DFT results

| Crystal | System | Method | Remark | Initial-state O 1s core-level shift (CLS) from the mean O binding energy in the defect-free film [eV] | Initial-state contribution to the O 1s binding energy shift, referenced to the same atom with no defect present [eV] |
|---|---|---|---|---|---|
| a-InGaZnO4 model prepared by cooling at 3 K/ps | O atom (bonded to 2 Ga and 2 Zn; 3.39 Å from the defect) at an O vacancy holding one H (charge +1; as H on metal; the missing O was bonded to 2 In and 1 Ga; nearest metals Ga at 1.8 Å, In at 2.0 Å, In at 2.4 Å, Zn at 3.2 Å and Zn at 3.3 Å) | DFT (r2SCAN) | not checked against measurements; a learned potential made the glass; without the cell's charged background, about 0.2 eV higher per unit of positive charge; with the core hole its sign may differ | 0.68 | 0.09 |